Calculated properties

[r2SCAN] Co2AgSn4 [R-3m]: ΔE_f = 0.08 eV per atom
[r2SCAN+D3(BJ)+SOC] 1T-vanadium(IV) selenide [P-3m1, #164], -0.8% biaxial strain in the (0001) plane: density of states within about 0.2 eV of the Fermi energy = 0.517 states/eV per atom, maximum site-projected spin moment = 1.314 μB, largest orbital moment magnitude on any atom = 0.026 μB
[WC] MgLaZn2Ge2 [P-3m1]: density of states within about 0.2 eV of the Fermi energy = 0.331 states/eV per atom
[optB86b-vdW] GaAl4As5 [I-4m2]: calculated E_g = 1.36 eV